formula; system; theory; remark; principal ¹¹B hyperfine value (smallest in size) [MHz]; principal ¹¹B hyperfine value (middle in size) [MHz]; principal ¹¹B hyperfine value (largest in size) [MHz]; core-polarization part of the isotropic ¹¹B hyperfine coupling [MHz]
h-BN; (C_N–O_N) defect complex, at the measured lattice, charge +1, spin 1/2, about Cs symmetry, nucleus: B with 2 N at 1.43 Å and 1 C at 1.52 Å, 1.52 Å from the atom with the most spin; HSE; in a test radical the isotropic part was over 25% off the all-electron value; -16.8; -17.8; -22.4; 0.03